GGA-PBEsol run on rhombohedral Zn₄Mg₃Se₇ (space group R3m, no. 160) finished: second-order elastic constant C13 = 35.79 GPa, second-order elastic constant C33 = 101.0 GPa, second-order elastic constant C44 = 15.99 GPa, Poisson's ratio (Voigt–Reuss–Hill average) = 0.337, polycrystalline longitudinal elastic wave velocity v_l = 4.365 km/s, S-wave velocity of the polycrystalline material = 2.167 km/s
GGA-PBEsol run on rhombohedral PbBaTe₂ (space group R3m, no. 160) finished: second-order elastic constant C13 = 27.66 GPa, second-order elastic constant C33 = 66.24 GPa, second-order elastic constant C44 = 26.26 GPa, Poisson's ratio (Voigt–Reuss–Hill average) = 0.295, polycrystalline longitudinal elastic wave velocity v_l = 3.009 km/s, S-wave velocity of the polycrystalline material = 1.623 km/s
GGA-PBEsol run on tetragonal V₂Hf₂CN₃ (space group P4/mmm, no. 123) finished: second-order elastic constant C13 = 106.8 GPa, second-order elastic constant C33 = 525.0 GPa, second-order elastic constant C44 = 140.6 GPa, Poisson's ratio (Voigt–Reuss–Hill average) = 0.231, polycrystalline longitudinal elastic wave velocity v_l = 7.046 km/s, S-wave velocity of the polycrystalline material = 4.168 km/s
GGA-PBEsol run on Mg2Cd2ZnSe5 (space group I-4m2) finished: second-order elastic constant C13 = 45.57 GPa, second-order elastic constant C33 = 65.77 GPa, second-order elastic constant C44 = 23.31 GPa, Poisson's ratio (Voigt–Reuss–Hill average) = 0.355, polycrystalline longitudinal elastic wave velocity v_l = 3.998 km/s, S-wave velocity of the polycrystalline material = 1.897 km/s
r²SCAN run on trigonal Bi₂CaO₆ (space group P3̄1m, no. 162) finished: second-order elastic constant C13 = 54.43 GPa, second-order elastic constant C33 = 90.34 GPa, second-order elastic constant C44 = 42.80 GPa, Poisson's ratio (Voigt–Reuss–Hill average) = 0.294, polycrystalline longitudinal elastic wave velocity v_l = 4.650 km/s, S-wave velocity of the polycrystalline material = 2.513 km/s
HSE run on tetragonal CaCs₂H₂F₂ (space group I4/mmm, no. 139) finished: second-order elastic constant C13 = 9.33 GPa, second-order elastic constant C33 = 30.11 GPa, second-order elastic constant C44 = 8.60 GPa, Poisson's ratio (Voigt–Reuss–Hill average) = 0.250, polycrystalline longitudinal elastic wave velocity v_l = 3.398 km/s, S-wave velocity of the polycrystalline material = 1.961 km/s
GGA-PBEsol run on rhombohedral ZnMg₃STe₃ (space group R3m, no. 160) finished: second-order elastic constant C13 = 28.04 GPa, second-order elastic constant C33 = 75.04 GPa, second-order elastic constant C44 = 12.63 GPa, Poisson's ratio (Voigt–Reuss–Hill average) = 0.339, polycrystalline longitudinal elastic wave velocity v_l = 4.003 km/s, S-wave velocity of the polycrystalline material = 1.978 km/s
GGA-PBEsol run on tetragonal CuAg₂W (space group I4/mmm, no. 139) finished: second-order elastic constant C13 = 163.7 GPa, second-order elastic constant C33 = 235.2 GPa, second-order elastic constant C44 = 88.14 GPa, direction-averaged Drude plasma frequency = 3.620 eV, Drude plasma frequency for light polarized in the basal plane = 3.750 eV, intraband plasma energy for polarisation parallel to the c axis = 3.346 eV
GGA-PBEsol run on rhombohedral Bi₂SrLi₄ (space group R3̄m, no. 166) finished: second-order elastic constant C13 = 8.77 GPa, second-order elastic constant C33 = 59.57 GPa, second-order elastic constant C44 = 17.66 GPa, Poisson's ratio (Voigt–Reuss–Hill average) = 0.177, polycrystalline longitudinal elastic wave velocity v_l = 3.370 km/s, S-wave velocity of the polycrystalline material = 2.110 km/s
GGA-PBEsol run on Cs4ZnSb2 (space group R-3m) finished: second-order elastic constant C13 = 5.31 GPa, second-order elastic constant C33 = 27.52 GPa, second-order elastic constant C44 = 2.77 GPa, Poisson's ratio (Voigt–Reuss–Hill average) = 0.316, polycrystalline longitudinal elastic wave velocity v_l = 2.098 km/s, S-wave velocity of the polycrystalline material = 1.087 km/s
rev-vdW-DF2 run on Ba4SrTe5 (space group R-3m) finished: second-order elastic constant C13 = 24.70 GPa, second-order elastic constant C33 = 51.49 GPa, second-order elastic constant C44 = 29.08 GPa, Poisson's ratio (Voigt–Reuss–Hill average) = 0.248, polycrystalline longitudinal elastic wave velocity v_l = 3.467 km/s, S-wave velocity of the polycrystalline material = 2.006 km/s
GGA-PBEsol run on tetragonal GaInLi₂S₄ (space group I4̄, no. 82) finished: second-order elastic constant C13 = 38.13 GPa, second-order elastic constant C33 = 60.93 GPa, second-order elastic constant C44 = 28.73 GPa, Poisson's ratio (Voigt–Reuss–Hill average) = 0.310, polycrystalline longitudinal elastic wave velocity v_l = 4.587 km/s, S-wave velocity of the polycrystalline material = 2.406 km/s
LDA run on trigonal AcLi₂NaP₂ (space group P3̄m1, no. 164) finished: second-order elastic constant C13 = 28.86 GPa, second-order elastic constant C33 = 107.0 GPa, second-order elastic constant C44 = 49.44 GPa, Poisson's ratio (Voigt–Reuss–Hill average) = 0.190, polycrystalline longitudinal elastic wave velocity v_l = 4.987 km/s, S-wave velocity of the polycrystalline material = 3.086 km/s
HSE run on tetragonal AuCs₃I₂ (space group I4/mmm, no. 139) finished: second-order elastic constant C13 = 2.55 GPa, second-order elastic constant C33 = 19.36 GPa, second-order elastic constant C44 = 2.46 GPa, Poisson's ratio (Voigt–Reuss–Hill average) = 0.285, polycrystalline longitudinal elastic wave velocity v_l = 1.837 km/s, S-wave velocity of the polycrystalline material = 1.007 km/s
GGA-PBEsol run on tetragonal ZnCa₃N₂O (space group P4/mmm, no. 123) finished: second-order elastic constant C13 = 50.03 GPa, second-order elastic constant C33 = 235.8 GPa, second-order elastic constant C44 = 38.42 GPa, Poisson's ratio (Voigt–Reuss–Hill average) = 0.257, polycrystalline longitudinal elastic wave velocity v_l = 6.813 km/s, S-wave velocity of the polycrystalline material = 3.899 km/s
GGA-PBEsol run on trigonal Zn₅Ca₃O₈ (space group P3m1, no. 156) finished: second-order elastic constant C13 = 86.64 GPa, second-order elastic constant C33 = 156.1 GPa, second-order elastic constant C44 = 14.26 GPa, Poisson's ratio (Voigt–Reuss–Hill average) = 0.400, polycrystalline longitudinal elastic wave velocity v_l = 5.654 km/s, S-wave velocity of the polycrystalline material = 2.309 km/s